Simulation summary

crystal, symmetry, case, functional, remark, result
monoclinic HfO2, P21/c, Si on Hf's site next to Y on Hf's site, HSE, some electrons of Si_Hf–Y_Hf(-3) may be the host's own, total magnetic moment in charge state -3 0 μ_B
monoclinic O2Zr, -, substitutional Sr impurity at the Zr site paired with a substitutional Ge impurity at the Zr site, HSE, -, total magnetic moment in charge state -2 0 μ_B; total magnetic moment in charge state -4 0 μ_B
GaN, -, substitutional C impurity at the Ga site, HSE, -, total magnetic moment in charge state +2 1 μ_B; total magnetic moment in charge state +1 0 μ_B
4H-CSi, -, N interstitial defect paired with a substitutional O impurity at the C site, HSE, O_C–N_i(+1) can rearrange into a lower defect; O_C–N_i can rearrange into a lower defect, total magnetic moment in charge state +1 0 μ_B
ordered Hf0.5Zr0.5O2, Pc, "substitutional Y impurity at the Hf site paired with a substitutional W impurity at the Hf site, alloy with ordered site occupancy", HSE, some electrons of W_Hf–Y_Hf(-4) may be the host's own, total magnetic moment in charge state -4 1 μ_B
θ-Al2O3, -, O vacancy paired with a substitutional F impurity at the O site, HSE, -, total magnetic moment in charge state +3 0 μ_B; total magnetic moment in charge state +1 0 μ_B; total magnetic moment in charge state 0 1 μ_B; total magnetic moment in charge state -1 0 μ_B
α-quartz SiO2, P3221, vacancy of O next to a vacancy of Si, HSE, v_O–v_Si(-2) may not be converged, total magnetic moment in charge state -2 0 μ_B
fluorite CaF2, -, substitutional Y impurity at the Ca site paired with a substitutional O impurity at the F site, HSE, the host may rearrange around O_F–Y_Ca(-2), total magnetic moment in charge state -2 0 μ_B
GaInO4Zn, P2/m, "F interstitial defect paired with a substitutional W impurity at the In site, alloy with ordered site occupancy", HSE, -, total magnetic moment in charge state +2 0 μ_B; total magnetic moment in charge state +1 1 μ_B
AlN, -, substitutional Y impurity at the Al site paired with a substitutional Hf impurity at the Al site, HSE, -, total magnetic moment in charge state +1 0 μ_B; total magnetic moment in charge state 0 1 μ_B; total magnetic moment in charge state -1 2 μ_B
tetragonal SrTiO3, I4/mcm, Mg on Ti's site, HSE, "sensitive to the host's soft mode; the perfect host can distort, which the reference lacks; the host may rearrange around Mg_Ti(0)", total magnetic moment in charge state 0 0 μ_B
β-Ga2O3, C2/m, C on O's site next to F on O's site, HSE, C_O–F_O(+6) may not be converged, total magnetic moment in charge state +6 1 μ_B
h-BN, P63/mmc, Al on B's site next to Be on B's site, HSE, -, total magnetic moment in charge state +1 2 μ_B; total magnetic moment in charge state 0 1 μ_B; total magnetic moment in charge state -1 0 μ_B